DFT results

When the vacancy-zirconium pair (V$_{Y}$–Zr$_{Y}$) in cubic yttrium(III) oxide (Ia$\bar{3}$, #206) (charge -1, spin 1/2, on the Y site with 6 O at a mean 2.28 Å and the Y site with 6 O at a mean 2.28 Å, about C1 symmetry, nucleus: Y with 6 O at 2.11 to 2.40 Å, 2.4 Å from the atom with the most spin) is calculated with DFT-HSE06 (remark: this charge is never the stable one; the isotropic part lacks core polarization), the ⁸⁹Y isotropic hyperfine coupling constant is 5.28 MHz and the A$_{dip}$(⁸⁹Y) (A∥ = A$_{iso}$ + 2A_dip) is -0.71 MHz.